DFT results

Within r²SCAN+rVV10, a single adatom of Co on Cu(100) with one quarter of its top-layer sites taken by Pb (remark: the adatom is metastable, as it's lower once it enters or rearranges the surface; the added element's arrangement is assumed) is found to have a d(ad–Cu), shortest, most stable site of 2.33 Å, an adatom height at the lowest-energy site, relative to the outermost atom of the clean surface of 0.82 Å, a Bader charge at the most stable site of 0.14 e and an absolute value of the Hirshfeld-projected spin moment on the adatom, most stable site of 2.05 μ_B.